DFT results

* 4H-SiC [P63mc], interstitial N next to interstitial O, 4H polytype, charge +1, Cs symmetry, local vibrational mode: the 5th highest of 5 found about its light atoms, in a phonon gap: r2SCAN fraction of the mode's kinetic energy localized on the defect's O atom 0.29, kinetic energy distribution (KED) fraction for one silicon atom 1.63 Å from the defect's nitrogen 0.23, kinetic energy distribution (KED) fraction for one carbon atom 1.45 Å from the defect's oxygen 0.05, kinetic energy distribution (KED) fraction for one silicon atom 1.68 Å from the defect's oxygen 0.03, kinetic energy distribution (KED) fraction for one carbon atom 1.44 Å from the defect's nitrogen 0.02, angle of the mode eigenvector to the crystallographic c axis at the defect's oxygen atom 75 degrees
* wurtzite GaN [P63mc], N(i)–N(i) pair, charge +2, Cs symmetry, local vibrational mode: the 8th highest of 8 found about its light atoms, in a phonon gap: r2SCAN (remark: the defect has a further local mode, which wasn't calculated) fraction of the mode's kinetic energy on one of the two N atoms of the defect 0.23, modal KE fraction on the other defect N 0.15, fraction of the mode's kinetic energy on a nearby Ga atom (larger contribution of 2 such atoms) 0.07, squared amplitude of the normalized mass-weighted eigenvector on a nearby Ga atom (smaller value of 2 such atoms) 0.07, fraction of the mode's kinetic energy on one N atom 1.36 Å from the defect N atom 0.03, fraction of the mode's kinetic energy on one N atom 1.34 Å from the defect N atom 0.02
* Si-I, B(Si)–Li(i) pair, charge 0, C3v symmetry, local vibrational mode: the 2nd highest of 2, 2-fold degenerate: r2SCAN fraction of the mode's kinetic energy localized on the defect's B atom 0.72, maximum kinetic energy distribution (KED) fraction among the 3 silicon atoms 2.14 Å from the defect's boron 0.07, kinetic energy fraction of the mode localized on the 2nd largest contributor of the 3 Si neighbors at 2.14 Å from the defect B 0.07, kinetic energy fraction of the mode localised on the 3rd largest contributor of the 3 Si neighbours at 2.14 Å from the defect B 0.07
* alpha-quartz SiO2 [P3221], C(Si)–N(O) pair, charge 0, C1 symmetry, local vibrational mode: the 3rd highest of 4, in a phonon gap: r2SCAN (remark: may lie within the host's longitudinal optical band) fraction of the mode's kinetic energy localized on the defect's C atom 0.25, highest single-atom kinetic energy fraction of the mode among 3 O neighbors at 1.40 Å from the defect C atom 0.24, fractional contribution to the mode kinetic energy from a Si atom in the neighbourhood of the defect 0.18, fraction of the mode's kinetic energy localized on the defect's N atom 0.10, mode kinetic energy fraction on O at 1.40 Å from the defect C atom (2nd highest value among 3 such neighbors) 0.06, fraction of the mode's kinetic energy on an O atom 1.40 Å from the defect's C (3rd largest fraction among 3 such atoms) 0.05
* monoclinic HfO2 [P21/c], C(O)–Si(Hf) pair, charge +3, at a 3-fold site of O, C1 symmetry, local vibrational mode: the 2nd highest of 2, mainly a stretch of O-C: r2SCAN fraction of the mode's kinetic energy localized on the defect's C atom 0.67, fraction of the mode's kinetic energy on one O atom 1.39 Å from the defect C atom 0.24, fraction of the mode's kinetic energy on one O atom 1.33 Å from the defect C atom 0.05, fraction of the mode's kinetic energy localized on the defect's Si atom 0.03